Formula; Space group; Case; Functional; Density of states within about 0.2 eV of the Fermi level [states/eV per atom]
In2Te; Cmcm; (010) slab, 19.4 Å thick layer; DFT-PBEsol; 0.344